DFT results

Q: What does r²SCAN give for S5Si2Sr in #167?
A: The net spin moment is 0.00 μB/atom.

Q: What does r²SCAN give for La2NS(01-15) in #166?
A: The surface energy is 0.74 J/m^2.

Task: estimate the r²SCAN result for GaO48Si22V in #5.
Answer: shear modulus 40 GPa and modulus of elasticity in tension 87 GPa

Q: What does r²SCAN give for InGa4N5 in P3m1?
A: The shear modulus is 93 GPa and the modulus of elasticity in tension is 239 GPa.

Task: estimate the r²SCAN result for ordered In0.5Al0.5P in #115.
Answer: enthalpy of formation -0.55 eV/atom

Q: What does an estimate of Ce³⁺'s light (r2SCAN+U ΔSCF and a learned potential's force constants) give for CaLu2O4 in #62?
A: The estimated Stokes shift of the Ce³⁺ emission is 0.38 eV and the estimated bandwidth of each component of the Ce³⁺ emission doublet at room temperature is 244 meV.

Task: estimate the r²SCAN result for H_i in As4HfMgSc2 in #139.
Answer: single-atom hydrogen binding energy in the host -1.02 eV, effective volume of one added hydrogen atom 1.8 Å³ and difference in total cell magnetic moment (with minus without one interstitial H atom) 0.00 μB

Task: estimate the r²SCAN result for ReTa in #221.
Answer: bulk modulus K 299 GPa